* monoclinic HfO2 (P21/c), Rh on Hf's site, net spin 1 μB at charge -2 and 0 μB at charge -3, in a metastable form at charge -3: DD-r2SCAN (remark: a lower electronic state was found; such values missed their lab check) vertical photoionization energy for electron emission from charge state -3 3.35 eV
* beta-silicon nitride, (V_N–Si_N) defect complex, on the N site with 3 Si neighbours at a mean 1.74 Å and the N site with 3 Si neighbours at a mean 1.74 Å, net spin 0 μB at charge -2 and 1 μB at charge -3: DFT-r2SCAN (remark: such energies were too low in their lab check) vertical photoionization energy for electron emission from charge state -3 1.04 eV, vertical emission energy for radiative hole capture at charge state -3 3.95 eV
* IGZO (P2/m), Ga_i center, with its cations ordered, net spin 0 μB at charge +3 and 1 μB at charge +2, in a metastable form at charge +3: DD-r2SCAN (remark: the same atoms are lower as another defect; one charge is never the lowest (negative U); such values missed their lab check) vertical photoionization energy for electron emission from charge state +2 2.06 eV, vertical emission energy for radiative hole capture at charge state +2 2.03 eV
* silicon, (H_i–Sn_Si) defect complex, net spin 0 μB at charge +1 and 1 μB at charge 0, in a metastable form at charge 0: DFT-r2SCAN (remark: one charge is never the lowest (negative U); such energies were too low in their lab check) vertical photoionization energy for electron emission from charge state 0 0.07 eV, vertical emission energy for radiative hole capture at charge state 0 0.70 eV, vertical excitation energy from the VBM to the defect level, initial charge state +1 0.76 eV
* gallium nitride, Cu_Ga center, net spin 1 μB at charge -1 and 0 μB at charge -2: DD-r2SCAN (remark: such values missed their lab check) vertical photoionization energy for electron emission from charge state -2 0.97 eV, vertical emission energy for radiative hole capture at charge state -2 2.72 eV